Ge2C3 [R3m], -1% biaxial strain in the (0001) plane | optB88-vdW | theoretical band gap 0.0 eV
orthorhombic BaPbHf<sub>2</sub>O<sub>6</sub> [Amm2] | DFT-PBEsol | E<sub>f</sub> -3.1 eV/atom
Heusler TbAu₂In | DFT-PBE | theoretical band gap 0.0 eV
ZrSeTe, 2D sheet | DFT-HSE06 (remark: doubtful: this k-mesh is coarse for a metal) | IP 5.2 eV
Ga₄TeSeS₂ [P3m1] | rVV10 | Voigt–Reuss–Hill shear modulus 17.65 GPa | Hill-averaged Young's modulus 44.63 GPa | elastic constant C<sub>11</sub> 85.44 GPa | elastic constant C<sub>12</sub> 23.82 GPa | elastic constant C<sub>13</sub> 13.38 GPa
W2V2S5Se3 [P3m1] | PBE+D3(BJ) | crystallographic density D<sub>x</sub> 6.688 g/cm^3 | mean distance to the closest neighbouring atom 2.416 angstrom | lattice parameter along the a axis 3.192 angstrom | c-axis length 24.39 angstrom | mean distance d<sub>avg</sub> of the 6 nearest atoms from the V site 2.431 angstrom
trigonal Mn<sub>2</sub>ZnTe<sub>3</sub> [P-3m1] | DFT-PBEsol | E<sub>f</sub> 0.0 eV/atom
trigonal ZrS<sub>2</sub> [P-3m1] | DFT (LDA) | mean atomic volume 21 Å3/atom